With DFT (PBEsol), we obtain for orthorhombic GeHfO4 in Cmmm a formation energy from the elements of -2.65 eV per atom.
Calculations on tetragonal NiSe in P42/mmc (+1.5% uniaxial deformation along [001]) with r2SCAN meta-GGA yield a unit cell dimension a of 3.468 angstrom, a c-axis lattice parameter of 6.160 angstrom, a calculated density of 6.173 g/cm^3, an average distance from each atom to its closest neighbor of 2.319 angstrom, a minimum first-shell coordination distance d_min of Ni of 2.319 angstrom and a distance from Ni to its farthest first-shell neighbor of 2.319 angstrom. In experiments on unstrained NiSe (mäkinenite, R3m), the density is 7.23 g/cm³.
Calculations on tetragonal Pb2ZrNbO6 in P4/mmm (-1.5% uniaxial deformation along [001]) with DFT (PBE) yield an average volume per atom of 14.1 Å^3/atom.
Calculations on HfTi2IrSi4 in Pm (-3% biaxial strain in the (001) plane) with MACE-MPA-0 (machine-learned potential) yield an average volume per atom of 14.7 Å^3/atom.
With DFT (PBE), we obtain for NaCoO2 in C2/m an average DOS within approximately ±0.2 eV of the Fermi level of 0.579 states/eV per atom, a mean Fermi velocity ⟨vF⟩ of 1.031 10⁵ m/s, a spin polarization near EF of -95.10 % and a max. atomic spin moment ms of 1.616 Bohr magnetons.
With GFN1-xTB (tight binding), we obtain for trigonal ordered In0.75Ga0.25N in P3m1 an average volume per atom of 16.1 Å^3/atom.
With revTPSS, we obtain for monoclinic TaMo2GeSi5 in Cm an average DOS within approximately ±0.2 eV of the Fermi level of 0.303 states/eV per atom.
Calculations on orthorhombic K2NaGaP2 in Ibam (ε = +3% along [010], all other strain components zero) with revPBE (remark: doubtful) yield an orientationally averaged effective hole mass (harmonic average) of 1.877 mₑ.